RPBE on r²SCAN geometries gives Snᵢ diffusion in IrSi (iridium monosilicide) (Pnma) (lattice parameters b < a < c) (remark: not checked against measurements) an activation energy for migration in the [010] direction of 2.12 eV, an Em (3D) of 2.34 eV and a formation energy of the highest transition state for Sn migration, referenced to bulk Sn of 4.86 eV.
optB86b-vdW on r²SCAN geometries gives Pdᵢ diffusion in Ni₃Si (trinickel silicide) (Pm-3m) (remark: not checked against measurements) an Em (3D) of 1.34 eV and a formation energy of the highest transition state for Pd migration, referenced to bulk Pd of 4.82 eV.
RPBE on r²SCAN geometries predicts that Cr migration by the vacancy mechanism in TiB2 (P6/mmm) (on Ti's site, paired with a vacancy of Ti) (remark: not checked against measurements; activation energies built on it missed their lab check) has an activation energy for migration within the (001) plane of 5.51 eV, an upper bound on the 3D migration barrier of 8.41 eV and a highest transition-state energy among the impurity hops, referenced to the ground-state impurity–vacancy complex of 4.83 eV.
RPBE predicts that diffusion of the pair of substitutional Sn and a vacancy on Al sites along the Σ5 (310)[001] symmetric tilt grain boundary in CsCl-type IrAl (remark: not checked against measurements) has an energy barrier to migration along [001] of 1.93 eV, an energy barrier to migration along [1-30] of 4.50 eV, a lowest-direction migration energy relative to bulk of -0.29 eV and a migration barrier in the easiest direction minus the bulk's, plus the segregation energy of -1.88 eV.
r2SCAN meta-GGA gives Laᵢ diffusion in zincblende indium phosphide (F-43m) (path: the lowest for long-range travel, charge +3) a migration energy ΔEm of 0.83 eV.
RPBE on r²SCAN geometries gives vacancy-mediated migration of vanadium in Ti₃SiC₂ (titanium silicon carbide) (P6₃/mmc) (Si-site substitutional–vacancy pair, vacancy also on the Si site) (remark: not checked against measurements; activation energies built on it missed their lab check) an activation energy for migration within the (001) plane of 0.95 eV and a highest transition-state energy among the impurity hops, referenced to the ground-state impurity–vacancy complex of 0.95 eV.
optB86b-vdW on r²SCAN geometries predicts that vacancy-mediated migration of Re in Ti₂N (dititanium nitride) (P4₂/mnm) (Ti-site substitutional–vacancy pair, vacancy also on the Ti site) (remark: not checked against measurements; activation energies built on it missed their lab check) has an Em (3D) of 3.50 eV and a highest transition-state energy among the impurity hops, referenced to the ground-state impurity–vacancy complex of 3.50 eV.
RPBE gives diffusion of the pair of substitutional Ru and a vacancy on Ni sites in bulk MnP-type NiSi (remark: not checked against measurements) an activation barrier for migration of 2.64 eV.
r2SCAN meta-GGA predicts that diffusion of the pair of substitutional Al and a vacancy on Si sites along the (112)[1-10] symmetric tilt grain boundary in C11b WSi2 (remark: not checked against measurements) has an energy barrier to migration along [1-10] of 2.18 eV, an energy barrier to migration along [11-1] of 2.84 eV, a lowest-direction migration energy relative to bulk of 1.51 eV and a migration barrier in the easiest direction minus the bulk's, plus the segregation energy of -0.09 eV.
RPBE predicts that diffusion of the pair of substitutional Cl and a vacancy on Al sites along the Σ5 (310)[001] symmetric tilt grain boundary in CsCl-type RhAl (remark: not checked against measurements) has an energy barrier to migration along [001] of 1.43 eV, an energy barrier to migration along [1-30] of 4.26 eV, a lowest-direction migration energy relative to bulk of -0.57 eV and a migration barrier in the easiest direction minus the bulk's, plus the segregation energy of -2.78 eV.
PBEsol on r²SCAN geometries predicts that vacancy-mediated migration of vanadium in Mo₂C (dimolybdenum carbide) (Pbcn) (replacing molybdenum, paired with a molybdenum vacancy, with a < c < b) (remark: not checked against measurements; a structure wasn't relaxed in its final electronic state; activation energies built on it missed their lab check) has an activation energy for migration in the [001] direction of 2.66 eV, an upper bound on Em for in-plane migration in (010) of 2.68 eV, an upper bound on the 3D migration barrier of 2.78 eV and a highest transition-state energy among the impurity hops, referenced to the ground-state impurity–vacancy complex of 2.49 eV.
r2SCAN meta-GGA gives diffusion of the pair of substitutional Mo and a vacancy on Ni sites along the Σ5 (310)[001] symmetric tilt grain boundary in CsCl-type NiAl (remark: not checked against measurements; a path might leave an antisite behind; may depend on the cell's width; a lower path may exist) an energy barrier to migration along [1-30] of 4.22 eV, a lowest-direction migration energy relative to bulk of -0.42 eV and a migration barrier in the easiest direction minus the bulk's, plus the segregation energy of -1.56 eV.
GGA-PBEsol gives Pdᵢ diffusion in theta-alumina (path: the lowest for long-range travel along one line, charge +2) (remark: not checked against measurements) a migration energy ΔEm of 1.05 eV.
r2SCAN meta-GGA gives vacancy-mediated migration of Re in MoSi₂ (molybdenum disilicide) (I4/mmm) (Mo-site substitutional–vacancy pair, vacancy also on the Mo site) (remark: not checked against measurements; a structure wasn't relaxed in its final electronic state; an upper bound; activation energies built on it missed their lab check) an activation energy for migration within the (001) plane of 6.52 eV, an upper bound on the 3D migration barrier of 9.16 eV and a highest transition-state energy among the impurity hops, referenced to the ground-state impurity–vacancy complex of 6.52 eV.
PBEsol on r²SCAN geometries gives Si migration by the vacancy mechanism in OsAl (Pm-3m) (starting from Si on Os's site and a vacancy of Os, whose lowest pair has Si moved to Al's site) (remark: not checked against measurements; an upper bound; activation energies built on it missed their lab check) an Em (3D) of 2.62 eV and a highest transition-state energy among the impurity hops, referenced to the ground-state impurity–vacancy complex of 1.65 eV.
PBEsol on r²SCAN geometries gives vacancy-mediated migration of Os in Ta₂N (ditantalum nitride) (P-31m) (Ta-site substitutional–vacancy pair, vacancy also on the Ta site) (remark: not checked against measurements; activation energies built on it missed their lab check) an activation energy for migration within the (001) plane of 3.53 eV, an upper bound on the 3D migration barrier of 3.87 eV and a highest transition-state energy among the impurity hops, referenced to the ground-state impurity–vacancy complex of 3.53 eV.
r2SCAN meta-GGA gives vacancy-mediated migration of Be in AuAl₂ (purple plague) (Fm-3m) (Al-site substitutional–vacancy pair, vacancy also on the Al site) (remark: not checked against measurements; activation energies built on it missed their lab check) an Em (3D) of 1.14 eV and a highest transition-state energy among the impurity hops, referenced to the ground-state impurity–vacancy complex of 1.14 eV.
r2SCAN meta-GGA gives diffusion of the pair of substitutional As and a vacancy on Si sites along the (101) twin boundary in C54 TiSi2 (a shortest, c longest) (remark: not checked against measurements) an energy barrier to migration along [010] of 1.98 eV, an energy barrier to migration along [-101] of 1.91 eV, a lowest-direction migration energy relative to bulk of 1.21 eV and a migration barrier in the easiest direction minus the bulk's, plus the segregation energy of -0.06 eV.
RPBE on r²SCAN geometries gives Ruᵢ diffusion in TiSi (titanium monosilicide) (Pnma) (cell edges ordered b < c < a) (remark: not checked against measurements) an activation energy for migration in the [010] direction of 1.18 eV, an Em (3D) of 1.50 eV and a formation energy of the highest transition state for Ru migration, referenced to bulk Ru of 4.37 eV.
RPBE on r²SCAN geometries gives vacancy-mediated migration of Bi in NiSi₂ (nickel disilicide) (Fm-3m) (Si-site substitutional–vacancy pair, vacancy also on the Si site) (remark: not checked against measurements; an upper bound; activation energies built on it missed their lab check) an Em (3D) of 1.44 eV and a highest transition-state energy among the impurity hops, referenced to the ground-state impurity–vacancy complex of 0.47 eV.
optB86b-vdW on r²SCAN geometries gives vacancy-mediated migration of Sn in HfN (hafnium nitride) (Fm-3m) (N-site substitutional–vacancy pair, vacancy also on the N site) (remark: not checked against measurements; activation energies built on it missed their lab check) an Em (3D) of 3.16 eV and a highest transition-state energy among the impurity hops, referenced to the ground-state impurity–vacancy complex of 2.77 eV.
r2SCAN meta-GGA predicts that Feᵢ diffusion in TiTaN₂ (I4₁/amd) (chemically ordered alloy) (remark: not checked against measurements) has an activation energy for migration in the [010] direction of 0.71 eV, an Em (3D) of 0.79 eV and a formation energy of the highest transition state for Fe migration, referenced to bulk Fe of 6.59 eV.
PBEsol on r²SCAN geometries predicts that vacancy-mediated migration of La in HfC (hafnium carbide) (Fm-3m) (Hf-site substitutional–vacancy pair, vacancy also on the Hf site) (remark: not checked against measurements; an upper bound; a lower path may be missing; activation energies built on it missed their lab check) has an Em (3D) of 5.04 eV and a highest transition-state energy among the impurity hops, referenced to the ground-state impurity–vacancy complex of 5.04 eV.
RPBE on r²SCAN geometries gives vacancy-mediated migration of Sn in MoN (molybdenum mononitride) (Pnma) (substituting for Mo, with an Mo vacancy partner, cell setting b < c < a) (remark: not checked against measurements; the perfect host can distort, which makes this less sure; a structure wasn't relaxed in its final electronic state; activation energies built on it missed their lab check) an activation energy for migration in the [010] direction of 2.82 eV, an upper bound on Em for in-plane migration in (100) of 3.34 eV, an upper bound on the 3D migration barrier of 3.56 eV and a highest transition-state energy among the impurity hops, referenced to the ground-state impurity–vacancy complex of 0.46 eV.
RPBE gives diffusion of the pair of substitutional Mo and a vacancy on Al sites in bulk θ-CuAl2 (remark: not checked against measurements) an activation barrier for migration of 1.21 eV.
RPBE on r²SCAN geometries gives Be migration by the vacancy mechanism in MoP (P-6m2) (on Mo's site, paired with a vacancy of Mo) (remark: not checked against measurements; a structure wasn't relaxed in its final electronic state; an upper bound; activation energies built on it missed their lab check) an activation energy for migration within the (001) plane of 3.71 eV, an upper bound on the 3D migration barrier of 4.01 eV and a highest transition-state energy among the impurity hops, referenced to the ground-state impurity–vacancy complex of 2.85 eV.
PBEsol on r²SCAN geometries predicts that vacancy-mediated migration of Mn in NbC (niobium carbide) (Fm-3m) (C-site substitutional–vacancy pair, vacancy also on the C site) (remark: not checked against measurements; the ideal crystal is unstable in this method; activation energies built on it missed their lab check) has an Em (3D) of 2.13 eV and a highest transition-state energy among the impurity hops, referenced to the ground-state impurity–vacancy complex of 0.99 eV.
optB86b-vdW on r²SCAN geometries gives vacancy-mediated migration of Ir in TaN (tantalum nitride) (P-62m) (Ta-site substitutional–vacancy pair, vacancy also on the Ta site) (remark: not checked against measurements; activation energies built on it missed their lab check) an activation energy for migration in the [001] direction of 3.52 eV, an upper bound on the 3D migration barrier of 4.77 eV and a highest transition-state energy among the impurity hops, referenced to the ground-state impurity–vacancy complex of 1.21 eV.
GGA-PBEsol predicts that Ga migration by the vacancy mechanism in wurtzite BeO (P63mc) (path: the lowest for long-range travel within one plane, on Be's site, paired with a vacancy of Be, charge -1) (remark: not checked against measurements) has a migration energy ΔEm of 1.78 eV.
RPBE on r²SCAN geometries gives Ir migration by the vacancy mechanism in NbAl3 (I4/mmm) (on Al's site, paired with a vacancy of Al) (remark: not checked against measurements; activation energies built on it missed their lab check) an activation energy for migration within the (001) plane of 1.73 eV, an upper bound on the 3D migration barrier of 1.83 eV and a highest transition-state energy among the impurity hops, referenced to the ground-state impurity–vacancy complex of 1.73 eV.
GGA-PBEsol gives diffusion of the pair of substitutional Si and a vacancy on Hf sites in bulk monoclinic HfO2 (charge -4) (remark: the same calculation in r2SCAN missed its lab check; no finite-size charge correction) an activation barrier for migration of 3.97 eV.